Simulation summary

Task: estimate the r²SCAN on HSE06 geometries result for a pair made of As on the Ga site and a B-on-Ga substitution in zinc-blende GaAs [#216] (charge +1, spin 1/2, about Cs symmetry, nucleus: As with 4 As at 2.49 to 2.65 Å, part of the defect, 2.65 Å from the atom with the most spin).
Answer: ⁷⁵As nuclear quadrupole coupling constant -18.0 MHz and atomic spin population (Voronoi partitioning) 0.061 electrons